DFT results

r²SCAN+rVV10 run on hydroxylated α-cristobalite SiO2(101) (single silanols, 4.9 OH/nm²), N atom (in C12H31AlN3; bonded to 2 C and Al) of reacted Al(NEt2)3 (turned into C12H31AlN3 (with H from the slab, on O)), 0.61 nm⁻² coverage (remark: other products may be lower) finished: shortest bond length N-C = 1.45 Å, longest bond length N-C = 1.46 Å, bond length N-Al = 1.80 Å, height above the adsorbate-free surface's top heavy atom = 2.3 Å